Computed values

CsTaF6 [Fm-3m, #225]; HSE06 hybrid DFT; calculated band gap 8.9 eV